According to scalar-relativistic ωB97M-V, a pair of neutral Co and Ir atoms in vacuum (lowest electronic state found, head-on collision, by centre-of-mass energy) (remark: not checked against measurements) has a distance of closest approach (at 300 eV) of 0.857 Å, a distance of closest approach (at 1000 eV) of 0.648 Å and a distance of closest approach (at 3000 eV) of 0.4733 Å.
According to rev-vdW-DF2//r2SCAN+rVV10, the reaction O-H* + ZnEt2 → O-ZnEt* + C2H6 (first ligand exchange) on hydroxylated wurtzite ZnO(0001) surface with a bridging OH density of 5.6 nm⁻² (1.08 nm² cell) (remark: r2SCAN+rVV10 missed its lab check on barriers; a barrierless path may exist; a higher saddle may lie on the way; the polar slab has an unscreened field) has an activation barrier (from an intermediate) of 0.98 eV, a transition-state energy (relative to the separated reactants) of -0.62 eV and a reverse barrier (from the adsorbed products) of 1.00 eV.
According to DD-r2SCAN, a Cd-for-Ga substitution next to a vacant N site in gallium nitride (GaN) (net spin 1 μB at charge +1 and 0 μB at charge 0) (remark: one charge is never the lowest (negative U); such barriers missed their lab check, and real ones can be far lower) has a classical capture barrier from the configuration-coordinate curves (electron capture at charge +1) of 1.05 eV, a Marcus capture barrier (electron capture at charge +1) of 1.30 eV and a Marcus capture barrier (hole capture at charge 0) of 0.00 eV.
At the r2SCAN level, an O atom (bonded to 2 In and 1 Ga; 3.21 Å from the defect) at interstitial H (charge -1; as a hydroxyl; nearest metals In at 2.6 Å, Ga at 2.6 Å, In at 2.6 Å, Ga at 2.9 Å and Ga at 3.3 Å) in amorphous In-Ga-Zn-O (In:Ga:Zn = 1:2:1) (remark: not checked against measurements; a learned potential made the glass; metals trap two of the electrons, and in HSE06 such forms are almost never as stable as charge +1; includes a lasting rearrangement of the glass; without the cell's charged background, about 0.2 eV higher per unit of positive charge; with the core hole its sign may differ) shows an initial-state O 1s binding-energy shift (relative to its element's mean in the defect-free film) of -0.17 eV and an initial-state O 1s binding-energy shift (relative to the same atom without the defect) of -0.15 eV.
At the r2SCAN+rVV10 level, the clean rutile TiO2(110) surface after O → 2 Cl exchange at 1.7 O sites per nm² (1.15 nm² cell) (remark: a rebuilt layer, which a real surface needn't reach; sensitive to the slab's thickness) shows a number of broken back bonds in the cell of 2.
At the r2SCAN level, a C-for-Al substitution next to a N-for-O substitution in α-Al2O3 (R-3c) (charge -2, atom: C with 1 N at 1.22 Å, part of the defect) shows a Bader charge of C (ground state) of 0.99 e.
At the r2SCAN+rVV10 level, the reaction Ge-O + HF → Ge-F + H-O of one molecule with one Ge-O bond in vitreous GeO2 (at one 1.75 Å bond picked as typical, with the attacked Ge bonded to 4 O, and the leaving O to 2 Ge at an angle of 132° to the bond, at the transition state) (remark: a learned potential made the glass; other bonds change too; the attacked bond doesn't fully break) shows a distance from the attacked Ge to the leaving O of 1.86 Å, a distance from the attacked Ge to the molecule's F of 2.75 Å, a distance from the molecule's F to the transferred H of 1.21 Å and a distance from the leaving O to the transferred H of 1.14 Å.
According to RPBE at r2SCAN's lattice, a P-for-Si substitution next to a vacant Si site in β-Si3N4 (charge -3, Cs symmetry, local vibrational mode: the highest of 3 found about its light atoms, mainly a stretch of N-P) (remark: further local modes may be missing) has a harmonic wavenumber of 1426 cm-1.
According to RPBE//rev-vdW-DF2, the reaction CCHC(C)CHO* → CCHC(C)CO* + H* on Ru(10-11) (remark: not checked against measurements) has a reaction energy (each species adsorbed separately) of 0.06 eV.
According to HSE06, F on O's site in amorphous Ga-Zn oxide (Ga:Zn = 1:2) (at an O site originally bonded to Ga at 1.89 Å, Zn at 1.96 Å, Zn at 2.01 Å, Zn at 2.02 Å) (remark: a learned potential made the glass; not checked against measurements; one site in one model) has a reaction energy of filling the O vacancy (negative if favourable) (from ½F2, charge 0 when empty and +1 when filled, Fermi level at the conduction band minimum) of -4.27 eV and a reaction energy of filling the O vacancy (negative if favourable) (from ½F2, charge +2 when empty and +1 when filled, Fermi level at the conduction band minimum) of -4.81 eV.
According to r2SCAN with HSE06 band edges, Mg in an interstitial position in cubic diamond (C) (remark: the carriers may be the host's own; a lower state may be missing; an unsure finite-size correction; the host's gap may be too narrow) has a transition level above valence band (+2/+1) of 2.26 eV and a transition level below conduction band (+2/+1) of 3.04 eV.
At the r2SCAN-D4//rev-vdW-DF2 level, SiBr4(s) (molecular crystal, space group P21/c, 4 formula units per primitive cell) (remark: the same calculation in rev-vdW-DF2 missed its lab check on differences between like compounds) shows a static sublimation energy (no vibrations) of 52.2 kJ/mol, a sublimation enthalpy at 298 K of 47.3 kJ/mol and a D4 dispersion part of the static sublimation energy of 35.4 kJ/mol.